{"compound": "ordered Ca₂Sn₀.₅Ge₀.₅Te₃", "space_group": "C2/m, monoclinic", "method": "MACE-MPA-0 (machine-learned potential)", "volume [Å³/atom]": 32}
{"compound": "BaPdCu5P2", "space_group": "P4/mmm", "system": "neutral P vacancy, 36-atom cell", "method": "r2SCAN", "density of states within about 0.4 eV of the Fermi level [states/eV per atom]": 0.313}
{"compound": "Hf₅In", "space_group": "P-62m, hexagonal", "method": "r2SCAN", "density of states within about 0.2 eV of the Fermi level [states/eV per atom]": 0.650}
{"compound": "TiTaNbRu₃", "space_group": "P4mm, tetragonal", "system": "(110) surface plane, 8.6 Å thick film", "method": "TASK", "remark": "doubtful", "density of states within about 0.2 eV of the Fermi level [states/eV per atom]": 0.774}